DFT results

Crystal & Symmetry & System & Theory & Remark & Result \\
\hline
ordered Ta$_{0.5}$Nb$_{0.5}$P$_2$ & P1 & - & PBEsol+DMFT & - & largest screened d-shell local moment in the paramagnetic phase 0.000 Bohr magnetons; largest instantaneous d-electron local moment 1.695 Bohr magnetons; m*/m$_{band}$ 1.024 \\
V$_2$ReMoS$_8$ & Pmm2 & - & PBEsol+DMFT & - & largest screened d-shell local moment in the paramagnetic phase 0.267 Bohr magnetons; largest instantaneous d-electron local moment 1.787 Bohr magnetons \\
Ti2MnTe6 & P-3m1 & neutral Mn interstitial, 36-atom cell & PBEsol+DMFT & - & largest screened d-shell local moment in the paramagnetic phase 3.803 Bohr magnetons; largest instantaneous d-electron local moment 3.909 Bohr magnetons \\
Ir$_2$NiGe$_4$ & C2/m & - & PBEsol+DMFT & - & largest screened d-shell local moment in the paramagnetic phase 0.029 Bohr magnetons; largest instantaneous d-electron local moment 0.992 Bohr magnetons; m*/m$_{band}$ 1.038 \\
MnGa$_2$S$_3$Te & P1 & Ga$_{Te}^{×}$, 35-atom cell & PBEsol+DMFT & - & largest screened d-shell local moment in the paramagnetic phase 4.778 Bohr magnetons; largest instantaneous d-electron local moment 4.802 Bohr magnetons \\
Ta$_2$Mo & P4/nmm & - & PBEsol+DMFT & - & largest screened d-shell local moment in the paramagnetic phase 0.083 Bohr magnetons; largest instantaneous d-electron local moment 1.744 Bohr magnetons; m*/m$_{band}$ 1.023 \\
L12 VPd$_3$ & - & - & PBEsol+DMFT & not the ground state & largest screened d-shell local moment in the paramagnetic phase 1.619 Bohr magnetons; largest instantaneous d-electron local moment 2.382 Bohr magnetons \\
VAu$_5$ & P2/m & - & PBEsol+DMFT & - & largest screened d-shell local moment in the paramagnetic phase 3.159 Bohr magnetons; largest instantaneous d-electron local moment 3.357 Bohr magnetons \\
C15 NbCo2 & Fd-3m & - & PBEsol+DMFT & - & largest screened d-shell local moment in the paramagnetic phase 0.250 Bohr magnetons; largest instantaneous d-electron local moment 1.755 Bohr magnetons \\
MnPd$_7$ & Fm$\bar{3}$m & Va$_{Pd}^{×}$ (next to 12 Pd), 32-atom cell & PBEsol+DMFT & not the ground state & largest screened d-shell local moment in the paramagnetic phase 4.166 Bohr magnetons; largest instantaneous d-electron local moment 4.235 Bohr magnetons \\
YFe2Ge2 & I4/mmm & - & PBEsol+DMFT & - & largest screened d-shell local moment in the paramagnetic phase 0.639 Bohr magnetons; largest instantaneous d-electron local moment 1.841 Bohr magnetons \\
TaFeIrAl & I-4m2 & - & PBEsol+DMFT & - & largest screened d-shell local moment in the paramagnetic phase 1.104 Bohr magnetons; largest instantaneous d-electron local moment 1.897 Bohr magnetons \\
TiTaSn$_4$ & I4/mcm & - & PBEsol+DMFT & - & largest screened d-shell local moment in the paramagnetic phase 0.257 Bohr magnetons; largest instantaneous d-electron local moment 1.625 Bohr magnetons \\
Al2Fe25 & I4/mmm & middle pair & PBEsol+DMFT & - & largest screened d-shell local moment in the paramagnetic phase 1.763 Bohr magnetons; largest instantaneous d-electron local moment 2.382 Bohr magnetons \\
Hf$_4$MoPd & P4/mmm & - & PBEsol+DMFT & - & largest screened d-shell local moment in the paramagnetic phase 0.244 Bohr magnetons; largest instantaneous d-electron local moment 1.761 Bohr magnetons; m*/m$_{band}$ 1.056 \\
ScRhGaAl$_4$ & P4/mmm & Cd$_{Al}$, 1 in 16 & PBEsol+DMFT & - & largest screened d-shell local moment in the paramagnetic phase 0.000 Bohr magnetons; largest instantaneous d-electron local moment 1.089 Bohr magnetons \\
CrNa2ScSe4 & P2/m & chlorine substituting for selenium (next to 1 Cr, 3 Na and 2 Sc), 1 in 16 & PBEsol+DMFT & - & largest screened d-shell local moment in the paramagnetic phase 4.096 Bohr magnetons; largest instantaneous d-electron local moment 4.188 Bohr magnetons \\
FeVO$_4$ & Imma & - & PBEsol+DMFT & - & largest screened d-shell local moment in the paramagnetic phase 4.522 Bohr magnetons; largest instantaneous d-electron local moment 4.576 Bohr magnetons \\
YTiGe & I4/mmm & - & PBEsol+DMFT & - & largest screened d-shell local moment in the paramagnetic phase 0.546 Bohr magnetons; largest instantaneous d-electron local moment 1.701 Bohr magnetons \\
ordered Ta$_{0.5}$Nb$_{0.5}$P & Pm & - & PBEsol+DMFT & - & largest screened d-shell local moment in the paramagnetic phase 0.075 Bohr magnetons; largest instantaneous d-electron local moment 1.710 Bohr magnetons; m*/m$_{band}$ 1.041 \\
gamma′-TiCo$_3$ & - & Pb$_{Ti}$, 1 in 8 & PBEsol+DMFT & - & largest screened d-shell local moment in the paramagnetic phase 0.414 Bohr magnetons; largest instantaneous d-electron local moment 1.617 Bohr magnetons \\
AuCo2Te4 & I41/amd & neutral tellurium antisite on the gold site, 28-atom cell & PBEsol+DMFT & - & largest screened d-shell local moment in the paramagnetic phase 0.099 Bohr magnetons; largest instantaneous d-electron local moment 1.325 Bohr magnetons \\
IrCoAl$_2$ & P4/mmm & (110) slab, 4.1 Å film & PBEsol+DMFT & - & largest screened d-shell local moment in the paramagnetic phase 0.756 Bohr magnetons; largest instantaneous d-electron local moment 1.487 Bohr magnetons; m*/m$_{band}$ 2.336 \\
Ba2TiSnO6 & Fm-3m & neutral Ti interstitial, 40-atom cell & PBEsol+DMFT & - & largest screened d-shell local moment in the paramagnetic phase 0.927 Bohr magnetons; largest instantaneous d-electron local moment 1.398 Bohr magnetons \\
Sc3MnS6 & R3 & Pb substituting for Sc (site 1 of 3), 1 in 9 & PBEsol+DMFT & - & largest screened d-shell local moment in the paramagnetic phase 4.361 Bohr magnetons; largest instantaneous d-electron local moment 4.421 Bohr magnetons \\
TiSnS$_4$ & P$\bar{3}$m1 & Va$_{S}^{×}$ (site 4 of 4), 36-atom cell & PBEsol+DMFT & - & largest screened d-shell local moment in the paramagnetic phase 0.325 Bohr magnetons; largest instantaneous d-electron local moment 1.461 Bohr magnetons \\
ZrCoBC & - & (100)-oriented slab, about 10 Å thick (on the ordered crystal's own axes), with Pt for the outermost Co & PBEsol+DMFT & - & largest screened d-shell local moment in the paramagnetic phase 0.105 Bohr magnetons; largest instantaneous d-electron local moment 1.409 Bohr magnetons; m*/m$_{band}$ 1.102 \\
ordered NiTe$_{0.5}$Se$_{1.5}$ & C2/m & - & PBEsol+DMFT & - & largest screened d-shell local moment in the paramagnetic phase 0.098 Bohr magnetons; largest instantaneous d-electron local moment 1.065 Bohr magnetons; m*/m$_{band}$ 1.164 \\
Ti$_2$Ir$_2$Co$_2$GaAl & P$\bar{4}$m2 & Mg$_{Ti}$ (site 1 of 2), 1 in 8 & PBEsol+DMFT & - & largest screened d-shell local moment in the paramagnetic phase 0.669 Bohr magnetons; largest instantaneous d-electron local moment 1.542 Bohr magnetons \\
CrRu2Sn & R-3m & - & PBEsol+DMFT & - & largest screened d-shell local moment in the paramagnetic phase 2.747 Bohr magnetons; largest instantaneous d-electron local moment 3.123 Bohr magnetons \\
BaTi$_4$O$_6$ & P4/mmm & - & PBEsol+DMFT & - & largest screened d-shell local moment in the paramagnetic phase 0.246 Bohr magnetons; largest instantaneous d-electron local moment 1.461 Bohr magnetons \\
L12 PdCu$_3$ & Pm$\bar{3}$m & Cr$_{Cu}$, 1 in 24 & PBEsol+DMFT & - & largest screened d-shell local moment in the paramagnetic phase 4.207 Bohr magnetons; largest instantaneous d-electron local moment 4.304 Bohr magnetons \\